According to ωB97M-V/SMD//B3LYP-D4, the Si-H bond cleavage of cluster Si(GeH₃)₃-H (SiGe model) by HF₂⁻(aq) with NH₄⁺(aq) (explicit solvation by 3 extra waters, 1 molar etchant in preassociated form, associative channel) (remark: this method missed its lab check; the change with temperature is unreliable) has a ΔG‡ at 80 °C (maximum rise in G from the reactants or any prior minimum) of 98.2 kJ mol⁻¹ and a common logarithm of the transition-state theory (TST) rate per bond per second with 1 molar pre-associated etchant at 80 °C of -1.7. According to DFT (PBEsol), the band of the Si-O stretch of O bonded to Hf and Si (mixed with the Hf-O stretch of O bonded to Hf and Si; one mode per cell) at the reacting site before the step O-Hf(C5H5)(NMe2)2* → O-HfH(C5H5)(NMe2)* + MeN=CH2 (earlier: HfCp(NMe2)3 binds at O-H and loses NMe2 as HNMe2) on α-cristobalite SiO2(101) with 4.9 single silanols per nm² (1.6 nm² cell) (remark: not checked against measurements; rough, from few k-points) has a per-cell infrared absorption intensity summed over x and y in the surface plane of 260 km/mol. At the G0W0@ωB97X-D3(BJ)//ωB97X-D3(BJ) level, gaseous FSO3H (name: fluorosulfonic acid) shows an electron binding energy of occupied level 7, numbered downward from the highest with degenerate levels taken together of 17.1 eV, an electron binding energy of occupied level 8, numbered downward from the highest with degenerate levels taken together of 18.0 eV and an electron binding energy of occupied level 9, numbered downward from the highest with degenerate levels taken together of 18.9 eV. According to r2SCAN+rVV10, an acetic acid molecule adsorbed on the bare (100) surface of TiC (0.82 intact molecules per nm²) (remark: this method missed its lab check) has a binding energy to the surface (negative if bound) of -1.10 eV. At the r2SCAN+rVV10 level, Eu-doped polar orthorhombic Hf₀.₅Zr₀.₅O₂ (Pca2₁) with Eu on 6.25% of cation sites and charge-compensating vacancies on 1.56% of O sites (0 GPa, one Hf₁₅Zr₁₅Eu₂O₆₃ quasirandom supercell, lowest of the unconstrained ferroelectric switching paths found, 32 formula units) (remark: 4f levels left out) shows a transition-state cell volume normalized per cation site of 34.00 Å^3 and a computed VBM–CBM gap (at the transition state) of 4.16 eV. According to r2SCAN ΔSCF, a Ga atom (with a share of the trapped electrons; neighbours O at 1.84, 1.84 and 1.87 Å; nearest metal Ga at 2.40 Å; 1.68 Å from the defect) at an O vacancy (charge 0; the missing O was bonded to 2 Ga and 1 Zn; nearest metals Ga at 1.6 Å, Ga at 1.7 Å, Zn at 2.6 Å, Ga at 3.0 Å and Ga at 3.3 Å) in amorphous Ga-Zn-O with Ga:Zn = 5:1 (remark: not checked against measurements; a learned potential made the glass) has a ΔBE(Ga 2p) relative to the Ga mean in the defect-free film of -0.70 eV. At the ωB97M-V//ωB97X-D3(BJ) level, the gas-phase reaction Rh(OH)Cl₂ + H₂O → Rh(OH)₂Cl + HCl (remark: this method missed its lab check on transition metals' reaction enthalpies; a ground state's spin is unsure) shows a reaction enthalpy ΔH_r (298 K) of 39.6 kJ mol⁻¹, a Gibbs free energy change for the reaction at 100 °C and 1 bar of 43.9 kJ mol⁻¹, a Gibbs free energy change for the reaction at 200 °C and 1 bar of 44.7 kJ mol⁻¹, a Gibbs free energy change for the reaction at 300 °C and 1 bar of 45.4 kJ mol⁻¹ and a Gibbs free energy change for the reaction at 400 °C and 1 bar of 46.0 kJ mol⁻¹. At the r2SCAN molecular dynamics level, the recoil ejection of GeBr2 from the surface of bromine-modified germanium (100) (starting surface: clean, p(2×2) asymmetric dimers, amount added: 12.5 atoms/nm²) (single 3.29 eV recoil event, entire GeBr₂ fragment knocked perpendicularly away from the surface, initially held by 2 Ge–Ge bonds with its Ge atom 1.57 Å lower than the highest atom, lateral cell area 1.28 nm², 0 K) shows a net potential-energy increase ΔE_p after 410.79 fs of 2.37 eV, a net potential-energy increase ΔE_p after 500.79 fs of 2.31 eV, a net potential-energy increase ΔE_p after 590.79 fs of 2.13 eV and a net potential-energy increase ΔE_p after 686.79 fs of 2.25 eV.